Simulation summary

Formula	Symmetry	Functional	Result
rhombohedral BaPb2C2O6F2	R-3m	r2SCAN + spin-orbit coupling	hole-band spin splitting 0.00 meV; valence-band spin-splitting coefficient α 0.00 eV Å; energy separation of the spin-split conduction bands 0.00 meV; k-linear conduction-band spin-splitting coefficient 0.00 eV Å
orthorhombic lanthanum indium oxide La3InO6	Cmc21	r2SCAN + spin-orbit coupling	hole-band spin splitting 55 meV; energy separation of the spin-split conduction bands 0.00 meV